First-principles data

Compound	System	Method	Remark	Result
Ge(110), with one H on each top Ge atom	etch step (*Ge)(*GeH)2Ge• + CH2F2(g) → (*Ge)(*GeH)2GeF + CH2F(g) (the dangling bond taking F from CH2F2), 1.36 nm² cell	HSE06-D3(BJ)//r2SCAN+rVV10	its k-points omit Γ, so the gap may be too wide	E_LUMO of the reacted slab (E_vac = 0, any gas product removed) -2.88 eV
α-cristobalite SiO2(101) with a single-silanol density of 4.9 nm⁻²	reaction O-Sn(iPr)(NMe2)2* + H2O → O-Sn(iPr)(NMe2)(OH)* + HNMe2 (co-reactant's ligand exchange; following O-H* + Sn(iPr)(NMe2)3 → O-Sn(iPr)(NMe2)2* + HNMe2; the grafted Sn is bonded to one O of the surface), A_cell = 1.63 nm²	HSE06-D3(BJ)//r2SCAN+rVV10	-	post-reaction slab LUMO (vs. vacuum, any volatile product removed) -1.64 eV
hydroxylated m-ZrO2(001) surface with 7.5 nm⁻² of bridging OH	reaction O-Zr(NMe2)3* + H2O → O-Zr(NMe2)2(OH)* + HNMe2 (co-reactant's ligand exchange; following O-H* + Zr(NMe2)4 → O-Zr(NMe2)3* + HNMe2; the grafted Zr is bonded to two O and one OH of the surface), A_cell = 1.07 nm²	HSE06-D3(BJ)//r2SCAN+rVV10	-	post-reaction slab LUMO (vs. vacuum, any volatile product removed) -1.72 eV
bare bixbyite Y2O3(111)	etch step *Y + *OH + HBr(g) → *Y-Br + H2O(g) (HBr turning OH into H2O; once the site has reacted with 1 HBr), 1.94 nm² cell	HSE06-D3(BJ)//r2SCAN+rVV10	-	E_LUMO of the reacted slab (E_vac = 0, any gas product removed) -2.39 eV